Simulation summary

Calculations on TlSr2MoReTcO12 [C2/c] with r2SCAN meta-GGA yield a degree of elongation of the equilibrium particle shape of 1.04, a degree of flatness of the equilibrium particle shape of 3.62, a proportion of the equilibrium particle surface occupied by the dominant facet type of 63 %, a weighted surface energy of the Wulff shape of 0.25 J m⁻², a formation energy ΔE_f for a 5 nm crystallite of -2.182 eV/atom and an equilibrium morphology sphericity of 0.70.
Calculations on PtSnGe [R-3m] with r2SCAN meta-GGA yield a formation energy from the elements of -0.30 eV/atom.
With r²SCAN+rVV10, we obtain for La5ThW2O13Cl5 [P-1] a mass density of 6.88 g cm⁻³ and an E_coh of 6.68 eV/atom.
Calculations on MnPdAu(001) surface [P1] with r2SCAN meta-GGA yield an E_surf of 1.11 J m⁻².
With r2SCAN meta-GGA, we obtain for Ca5Mg4N6 [C2/m] a calculated band gap of 2.63 eV.
With r²SCAN+rVV10, we obtain for the (10-14) surface of CdZnS2 [R32] an ionization energy of 6.19 eV.
With HSE06 hybrid DFT, we obtain for Bi2TeO6 [Aea2] a calculated smallest direct band-gap energy E_g,dir of 2.90 eV, a calculated band gap with SOC of 2.84 eV and a mass density of 8.75 g cm⁻³.
With r²SCAN+U, we obtain for BeCo35O36 [Pm] a shear modulus G of 36 GPa and a Young's modulus of 101 GPa.
Calculations on Li2BaSrSb2 [Pmc21] with r2SCAN meta-GGA yield a mass density of 4.54 g cm⁻³, a formation energy ΔE_cp relative to the most competing phases of 12 meV/atom and an E_coh of 3.14 eV/atom.
With r2SCAN meta-GGA, we obtain for MgScHfN3 [P3112] a formation energy from the elements of -1.84 eV/atom.
Calculations on RbLiSc2O4 [P63/mmc] with G₀W₀@r²SCAN yield a calculated fundamental band gap from G₀W₀ of 6.13 eV.
Calculations on a neutral vacancy on the titanium sublattice in Ca14Ti13H2O39 [Pm] (titanium chemical potential at its upper limit) with r²SCAN+U yield a defect formation enthalpy ΔH_f of 2.06 eV.
Calculations on CsAlTaSi2N5 [P3m1] with r²SCAN+rVV10 yield a total magnetic moment per atom of 0.00 μB/atom.
With HSE06 hybrid DFT, we obtain for Cs4NaSnWO3F9 [R3m] a calculated band gap of 5.24 eV.
Calculations on GdSb8(BF3)2(BF4)5F38(021) surface [Cm] with r²SCAN+rVV10 (remark: perhaps lowered by a distortion) yield an E_surf of 0.12 J m⁻².
Calculations on cupric chromate [P-1] with r²SCAN+U+rVV10 (remark: the magnetic order is undecided) yield a max. atomic moment of 0.71 Bohr magnetons, a μ_0M of 0.05 T and a ferromagnetic stabilization energy relative to the lowest competing magnetic order of -2 meV per magnetic atom.
With HSE06+D3, we obtain for GeSi2C3 [Cmc21] a calculated band gap of 3.21 eV.
Calculations on Fe(NO3)F [Pna21] with r²SCAN+U+rVV10 yield a mass density of 2.93 g cm⁻³.
With r²SCAN+rVV10, we obtain for (H3O)8NiSn3(Cl2)Cl22·32H2O [P1] (remark: the magnetic order is undecided) a total magnetic moment per atom of 0.01 μB/atom.
Experimentally, NbS2 (phase not stated) has a formation enthalpy of -356 kJ/mol (298.15 K). With r2SCAN meta-GGA, we obtain for 2H-niobium(IV) sulfide a formation energy from the elements of -1.22 eV/atom.
With r2SCAN meta-GGA, we obtain for the (0001) surface of TiNbIr2B5 [P-3m1] an E_vac − E_F of 4.71 eV.
With r2SCAN meta-GGA, we obtain for BaSrMg4N4 [P-3m1] a formation energy from the elements of -0.82 eV/atom.
With r²SCAN+rVV10, we obtain for YInSe3 [Cmc21] a volume per atom of 29.3 A^3/atom.
With r2SCAN meta-GGA, we obtain for Rb3MgAu10 [Cmmm] a mass density of 10.85 g cm⁻³, a formation energy ΔE_cp relative to the most competing phases of 103 meV/atom, an E_coh of 2.96 eV/atom and a density of states at the Fermi energy of 0.33 per eV per atom.